Computed values

## Ca$_{4}$Al$_{3}$Si (Pmm2)
PBEsol results
density of states within about 0.4 eV of the Fermi energy: 0.591 states/eV per atom

## RbSnCl2I (P-1)
PBEsol results
cell volume per atom: 35 A^3/atom

## ScHfAu4 (P4/mmm), (110) surface, 5.0 Å film
HSE06 results
remark: doubtful
work function φ: 4.4 eV

## TiIr(010) surface (Cmcm), film thickness 8.2 Å
SevenNet-l3i5 (machine-learned potential) results
remark: doubtful: the cells may differ in a second way, such as a distortion that only some of them made, so their differences needn't come from the stated change
surface energy σ: 1.5 J m-2